{"formula": "triclinic barium platinum sulfide (BaPtS6)", "sg": "P-1, #2", "xc": "r2SCAN+rVV10", "elastic constant (C45) [GPa]": -3.4, "elastic constant (C46) [GPa]": -0.1, "elastic constant (C56) [GPa]": 0.0}
{"formula": "monoclinic barium iridium silicide (BaIr2Si9)", "sg": "C2/c, #15", "xc": "r2SCAN meta-GGA", "elastic constant (C44) [GPa]": 78.6, "elastic constant (C55) [GPa]": 92.7, "elastic constant (C66) [GPa]": 81.7, "elastic constant (C15) [GPa]": 1.7, "elastic constant (C25) [GPa]": -2.4, "elastic constant (C35) [GPa]": -2.5}
{"formula": "monoclinic strontium silver fluoride (SrAg2F6)", "sg": "P2_1/m, #11", "xc": "r2SCAN meta-GGA", "elastic constant (C46) [GPa]": 6.8}
{"formula": "Zr6IrN", "sg": "P-1", "xc": "r2SCAN meta-GGA", "elastic constant (C11) [GPa]": 230, "elastic constant (C12) [GPa]": 70.8, "elastic constant (C13) [GPa]": 73.5, "elastic constant (C22) [GPa]": 238, "elastic constant (C23) [GPa]": 83.7, "elastic constant (C33) [GPa]": 231}